DFT results

When beta-Si3N4 (space group P63/m) (at 10 GPa) is calculated with rSCAN, the mean electron effective mass is 0.49 m_e. Experiment gives Si3N4 (amorphous) an electron mass of 0.5 m_e (film, approximate value).
We ran GGA-PBEsol on LaLuIn₂O₆ (space group No. 155) and found that its mean electron effective mass is 0.39 m_e.
We ran GGA-PBE on ScInAl2N4 (space group Ama2) and found that its mean electron effective mass is 0.26 m_e.
We ran DFT-LDA on CaLa2TiO6 (space group P21/c) (+1.5% uniaxial strain along [010], other dimensions held) and found that its mean electron effective mass is 1.54 m_e.
We ran DFT-LDA on HfPI (space group No. 156) (remark: doubtful) and found that its mean electron effective mass is 0.48 m_e.
When SnSrZr₂O₆ (space group No. 38) is calculated with vdW-DF2 (remark: doubtful), the mean electron effective mass is 0.76 m_e.
We ran GLLB-SC on 2H-MoTe2 (space group P63/mmc) (-1.5% biaxial strain in the (0001) plane) and found that its mean electron effective mass is 0.44 m_e.
We ran GGA-PBE on Zn₆S₅Se (space group No. 156) and found that its mean electron effective mass is 0.17 m_e.
We ran r²SCAN+rVV10 on Sr₂GeTiO₆ (space group No. 164) (remark: doubtful) and found that its mean electron effective mass is 1.96 m_e.
When MgSiO3 (space group Cm) (at 2.5 GPa) is calculated with GGA-PBEsol, the mean electron effective mass is 0.38 m_e.
When moschelite (mercurous iodide) (space group No. 139) (at 2 GPa) is calculated with vdW-DF-cx, the mean electron effective mass is 0.16 m_e.
When SnGe₂O₆ (space group No. 5) (+1.2% biaxial strain in the (001) plane) is calculated with TPSS, the mean electron effective mass is 0.42 m_e.